Computed values

[r2SCAN meta-GGA] Cu1 In1 Ti1 in P63/mmc: lowest energy among non-FM spin configurations, referenced to FM = -14.4 meV per magnetic atom
[r2SCAN meta-GGA] BaNdMn2O5 in P4/mmm (remark: 4f moments left out): lowest energy among non-FM spin configurations, referenced to FM = -135 meV per magnetic atom